Computed values

rev-vdW-DF2 run on (111) face of bare aluminum, ordered monolayer of the thiol C12H26S (R-SH → RS* + ½ H2, R = dodecyl), 4.15 molecules per nm², 2 per cell (remark: not checked against measurements) finished: work function of the uncoated surface = 4.23 eV
optB88-vdW on rev-vdW-DF2 geometries run on (111) face of bare rhodium, ordered monolayer of the carboxylic acid C9H18O2 (R-COOH → RCOO* + ½ H2, R = octyl), 4.6 molecules per nm², 2 per cell (remark: not checked against measurements; noisy by about 0.05 eV) finished: work function of the uncoated surface = 5.46 eV
r2SCAN+rVV10 on rev-vdW-DF2 geometries run on (111) face of bare iridium, ordered monolayer of the phosphonic acid C8H19O3P (R-PO(OH)2 → RPO3* + H2, R = octyl), 3.93 molecules per nm², 1 per cell (remark: not checked against measurements) finished: work function of the uncoated surface = 5.64 eV
optB88-vdW on rev-vdW-DF2 geometries run on (110) face of bare tungsten, ordered monolayer of the phosphonic acid C18H39O3P (R-PO(OH)2 → RPO3H* + ½ H2, R = octadecyl), 3.54 molecules per nm², 1 per cell (remark: not checked against measurements; noisy by about 0.05 eV) finished: work function of the uncoated surface = 5.05 eV